Calculated properties

Compound	System	Theory	Remark	Result
bond-breaking step (CH3)3CNH2* → CH3C(CH2)(CH3)NH2* + hydrogen adatom on molybdenum (110) with a preadsorbed (CH3)3CN density of 2.9 nm⁻²	supercell area of 1.75 nm²	harmonic transition-state theory on r2SCAN+rVV10//rev-vdW-DF2	the same calculation in rev-vdW-DF2 missed its lab check on clean surfaces' barriers; may be too fast, as any rise to the separated fragments isn't counted	log10 k_f(200 °C) in s⁻¹ 5.7; log10 k_f(300 °C) in s⁻¹ 6.8; log10 k_f(400 °C) in s⁻¹ 7.6; log10 of the reactive sticking coefficient at 300 °C, neglecting site blocking by the layer -6.9
reaction Rh(acac)(cod)* → Rh(cod)* + acac* on Rh(211) precovered with 4.5 Si per nm²	1.78 nm² cell, acac: acetylacetonate, cod: 1,5-cyclooctadiene	harmonic transition-state theory on RPBE//rev-vdW-DF2	only an estimate, as no saddle converged; may be too fast, as any rise to the separated fragments isn't counted	log10 k_f(200 °C) in s⁻¹ 9.1; log10 k_f(300 °C) in s⁻¹ 9.7; log10 k_f(400 °C) in s⁻¹ 10.2; log10 of the fraction of gas-phase collisions with the surface that lead to reaction at 300 °C -8.8
reaction AlH3(N(CH3)3)* → AlH2(N(CH3)3)* + H* on Ru(0001) precovered with 1.3 hfac per nm²	1.59 nm² cell, hfac: hexafluoroacetylacetonate	harmonic transition-state theory on r2SCAN+rVV10//rev-vdW-DF2	the same calculation in rev-vdW-DF2 missed its lab check on clean surfaces' barriers; it may split as it lands; may be too fast, as any rise to the separated fragments isn't counted	log10 k_f(200 °C) in s⁻¹ 12.7; log10 k_f(300 °C) in s⁻¹ 12.9; log10 k_f(400 °C) in s⁻¹ 13.0
the reaction IrO(EtCp)* → IrO* + (EtCp)* on Ir(100)	-	harmonic transition-state theory on optB88-vdW//rev-vdW-DF2	the same calculation in rev-vdW-DF2 missed its lab check on barriers; an adsorbate's ring lies on the surface, and has nearly left its metal	log10 k_f(200 °C) in s⁻¹ 10.2; log10 k_f(300 °C) in s⁻¹ 10.8; log10 k_f(400 °C) in s⁻¹ 11.3